Computed values

Calculations on a (10-11)-oriented Pt3Zn2 surface in P-3m1 with RPBE (remark: on (10−11), nearest to Pt) yield a dissociative adsorption barrier of gas-phase O2 (RPBE) of 0.02 eV.
With the study of a molecule's splitting in DFT (RPBE, on a path from the gas that only a learned potential relaxed), we obtain for the (0001) surface of Sc3Pt2 in P-3m1 (remark: on (0001)) a dissociative adsorption barrier of gas-phase O2 (RPBE) of 0.00 eV.
Calculations on a (105)-oriented Mn2Pd3 surface in I4/mmm with RPBE (remark: on (105), with the saddle 1.23 eV below the gas) yield a dissociative adsorption barrier of gas-phase O2 (RPBE) of 0.00 eV.
Calculations on the (001) surface of Pt5PbSi in P4/mmm with RPBE (remark: on the Pt side of (001), nearest to Pt) yield a dissociative adsorption barrier of gas-phase O2 (RPBE) of 0.03 eV.
With RPBE, we obtain for a (01-11)-oriented Pt2Al3 surface in P-3m1 (remark: on (01−11)) a dissociative adsorption barrier of gas-phase O2 (RPBE) of 0.00 eV.
Calculations on a (301)-oriented Cu8Si surface in I4/mmm with RPBE (remark: on (301), nearest to Cu) yield a dissociative adsorption barrier of gas-phase O2 (RPBE) of 0.13 eV.
With RPBE, we obtain for the (10-11) surface of Pd3Se2 in R32 (remark: on (10−11), next to Pd and Se) a dissociative adsorption barrier of gas-phase O2 (RPBE) of 1.18 eV, an E_TS for O2 dissociation in RPBE of 1.18 eV and a final-state energy E_FS for O2 dissociation (adjacent fragments, RPBE) of 0.37 eV.
Calculations on a (310)-oriented Pd6Au2Al surface in C2/m with RPBE (remark: on (310), nearest to Al and Pd) yield a dissociative adsorption barrier of gas-phase O2 (RPBE) of 0.05 eV.